First-principles data

## α-cristobalite SiO2(101) surface with a single-silanol density of 4.9 nm⁻², reaction O-SiH2Me* + O3 → O-SiHMe(OOOH)* (oxidant's insertion; following O-H* + SiH3Me → O-SiH2Me* + H2; the grafted Si is bonded to one O of the surface), surface supercell of 1.63 nm²
transition-state theory on HSE06-D3(BJ)//r2SCAN+rVV10 results
remark: not checked against measurements; one determinant describes ozone poorly
log10(k/s⁻¹) from the adsorbed state at 300 °C: 8.9
log10(k/s⁻¹) from the adsorbed state at 400 °C: 9.3